ion-pair production in the gas phase (e + La(SiH₃)Cl₂ → LaCl₂⁺ + SiH₃⁻ + e)
functional: CCSD(T)//ωB97X-D3(BJ)
remark: not checked against measurements
thermochemical onset at 0 K: 6.93 eV

the gas-phase ion-pair formation e⁻ + Pt(C2H4)(CO)3 → Pt(C2H4)(CO)2⁻ + CO⁺ + e⁻
functional: B2GP-PLYP-D3(BJ)//ωB97X-D3(BJ)
remark: not checked against measurements
thermochemical onset at 0 K: 13.93 eV

gas-phase dissociative ionization e⁻ + isoprene → CH2CHCCH2 + CH3⁺ + 2 e⁻, parent molecule: 2-methyl-1,3-butadiene
functional: B2GP-PLYP-D3(BJ)//ωB97X-D3(BJ)
remark: this method's mean absolute error is over its lab check's limit
thermochemical onset at 0 K: 13.59 eV

electron-induced dipolar dissociation of gaseous NiCl₂(PH₃) into Cl⁻ and NiCl(PH₃)⁺
functional: r²SCAN-D4//ωB97X-D3(BJ)
remark: not checked against measurements; an electronic state is unsure
thermochemical onset at 0 K: 7.71 eV

the gas-phase dissociative electron attachment e⁻ + SiFBr2 → SiFBr⁻ + Br
functional: r²SCAN-D4//ωB97X-D3(BJ)
remark: not checked against measurements
thermochemical onset at 0 K: 1.33 eV

the gas-phase ion-pair formation e⁻ + WO2(OH)2 → WO2(OH)⁺ + OH⁻ + e⁻
functional: ωB97M-V//ωB97X-D3(BJ)
remark: not checked against measurements
thermochemical onset at 0 K: 12.59 eV

the gas-phase ion-pair formation e⁻ + ZnHBr → ZnH⁺ + Br⁻ + e⁻
functional: r²SCAN-D4//ωB97X-D3(BJ)
remark: not checked against measurements
thermochemical onset at 0 K: 8.85 eV

gas-phase dissociative electron attachment e⁻ + BMe3(OH2) → BMe2(OH2) + CH3⁻
functional: CCSD(T)//ωB97X-D3(BJ)
remark: not checked against measurements
thermochemical onset at 0 K: 4.22 eV

gas-phase ion-pair formation e⁻ + PCl2(NEtMe) → PCl(NEtMe)⁺ + Cl⁻ + e⁻
functional: CCSD(T)//ωB97X-D3(BJ)
remark: not checked against measurements
thermochemical onset at 0 K: 6.42 eV

gas-phase dissociative ionization e⁻ + MgCp → Mg + Cp⁺ + 2 e⁻
functional: ωB97M-V//ωB97X-D3(BJ)
remark: not checked against measurements; unsure, as CCSD(T) disagrees
thermochemical onset at 0 K: 10.03 eV

gas-phase dissociative ionization e⁻ + HNEtMe → NHEt⁺ (rearranged) + CH3 + 2 e⁻, parent molecule: ethylmethylamine
functional: PBE0-D3(BJ)//ωB97X-D3(BJ)
thermochemical onset at 0 K: 8.71 eV

electron-induced dipolar dissociation of gaseous SeOBr into O⁻ and SeBr⁺
functional: CCSD(T)//ωB97X-D3(BJ)
remark: not checked against measurements
thermochemical onset at 0 K: 11.55 eV

gas-phase dissociative ionization e⁻ + CuCp(N2) → Cu(N2) + Cp⁺ + 2 e⁻
functional: r²SCAN-D4//ωB97X-D3(BJ)
remark: not checked against measurements; a ligand is only loosely held, with no true bond
thermochemical onset at 0 K: 12.00 eV

gas-phase dissociative ionization e⁻ + Ti(SMe)4 → Ti(SMe)3 + SMe⁺ + 2 e⁻
functional: r²SCAN-D4//ωB97X-D3(BJ)
remark: not checked against measurements
thermochemical onset at 0 K: 12.22 eV

gas-phase ion-pair formation e⁻ + FeCp(NH2) → Fe(NH2)⁺ + Cp⁻ + e⁻
functional: ωB97M-V//ωB97X-D3(BJ)
remark: not checked against measurements
thermochemical onset at 0 K: 9.00 eV

gas-phase electron-impact dissociative ionization CoF(OH) + e⁻ → F⁺ + Co(OH) + 2e⁻
functional: PBE0-D3(BJ)//ωB97X-D3(BJ)
remark: not checked against measurements
thermochemical onset at 0 K: 22.70 eV

electron-induced dipolar dissociation of gaseous HOCO into H⁻ and CO₂⁺, parent molecule: hydroxyformyl radical
functional: PBE0-D3(BJ)//ωB97X-D3(BJ)
remark: not checked against measurements
thermochemical onset at 0 K: 13.04 eV

electron-impact ion-pair formation from gas-phase In(NH₂) giving In⁺ + NH₂⁻
functional: PBE0-D3(BJ)//ωB97X-D3(BJ)
remark: not checked against measurements
thermochemical onset at 0 K: 8.23 eV

gas-phase ion-pair formation e⁻ + SiH3(iPr) → SiH3⁻ + iPr⁺ + e⁻
functional: B2GP-PLYP-D3(BJ)//ωB97X-D3(BJ)
remark: not checked against measurements
thermochemical onset at 0 K: 9.45 eV

electron-induced dipolar dissociation of gaseous GaHCl₂ into H⁻ and GaCl₂⁺
functional: PBE0-D3(BJ)//ωB97X-D3(BJ)
remark: not checked against measurements
thermochemical onset at 0 K: 10.73 eV

the gas-phase dissociative ionization e⁻ + Si2H5(NiPr2) → SiH3SiH2N(CH(CH3)2)CHCH3 + CH3⁺ + 2 e⁻, parent molecule: (diisopropylamino)disilane
functional: ωB97M-V//ωB97X-D3(BJ)
remark: not checked against measurements
thermochemical onset at 0 K: 13.13 eV

the gas-phase dissociative electron attachment e⁻ + nacnac → CH3NC(CH3)CHC(CH3)N⁻ + CH3, parent molecule: the neutral radical of the N,N'-dimethyl-2,4-pentanediiminato ligand
functional: ωB97M-V//ωB97X-D3(BJ)
remark: not checked against measurements
thermochemical onset at 0 K: 1.19 eV

electron-impact cracking of RuOF₃ gas to RuOF₂⁺ + F + 2e⁻
functional: PBE0-D3(BJ)//ωB97X-D3(BJ)
remark: not checked against measurements; a ground state's spin is unsure
thermochemical onset at 0 K: 13.57 eV

gas-phase ion-pair formation e⁻ + MnCp(OH) → MnCp⁺ + OH⁻ + e⁻
functional: r²SCAN-D4//ωB97X-D3(BJ)
remark: not checked against measurements
thermochemical onset at 0 K: 9.28 eV

the gas-phase dissociative electron attachment e⁻ + n-C6H14 → CH3CH2CH2CH2CH2 + CH3⁻, parent molecule: hexane
functional: B2GP-PLYP-D3(BJ)//ωB97X-D3(BJ)
remark: not checked against measurements
thermochemical onset at 0 K: 3.73 eV

gas-phase dissociative electron attachment e⁻ + SnCl2(OiPr) → SnCl2⁻ + OiPr
functional: PBE0-D3(BJ)//ωB97X-D3(BJ)
remark: not checked against measurements
thermochemical onset at 0 K: -0.26 eV

gas-phase dissociative electron attachment e⁻ + PH2(OtBu) → PH(OtBu) + H⁻
functional: r²SCAN-D4//ωB97X-D3(BJ)
remark: not checked against measurements
thermochemical onset at 0 K: 2.40 eV

W(CO)₃(PF₃)⁻ formation through loss of neutral CO in DEA to gaseous W(CO)₄(PF₃)
functional: ωB97M-V//ωB97X-D3(BJ)
remark: not checked against measurements
thermochemical onset at 0 K: -0.19 eV

gas-phase electron-impact dissociative ionization CrI₂ + e⁻ → I⁺ + CrI + 2e⁻
functional: PBE0-D3(BJ)//ωB97X-D3(BJ)
remark: not checked against measurements; includes a large, rough spin-orbit shift
thermochemical onset at 0 K: 12.80 eV

gas-phase dissociative electron attachment e⁻ + GeMe3(SMe) → GeMe2(SMe) + CH3⁻
functional: PBE0-D3(BJ)//ωB97X-D3(BJ)
remark: not checked against measurements
thermochemical onset at 0 K: 3.29 eV

gas-phase dissociative ionization e⁻ + AlH(SMe) → AlH⁺ + SMe + 2 e⁻
functional: ωB97M-V//ωB97X-D3(BJ)
remark: not checked against measurements
thermochemical onset at 0 K: 10.43 eV

the gas-phase dissociative ionization e⁻ + GeF4(thf) → GeF4 + THF⁺ + 2 e⁻, thf: tetrahydrofuran
functional: r²SCAN-D4//ωB97X-D3(BJ)
remark: not checked against measurements
thermochemical onset at 0 K: 9.57 eV